Compound & Symmetry & Functional & Volume per atom [Å3/atom] \\
\hline
Al₂Ni₂Y & #139 & r2SCAN+rVV10 & 16 \\
Hf2PdCu2 & P4/mbm & r2SCAN+D3(BJ)-ATM & 16 \\
W₅Ta₄ & #139 & r2SCAN+D3(BJ)-ATM & 17 \\
Ba2PbSrO4 & Cmmm & r2SCAN+rVV10 & 19 \\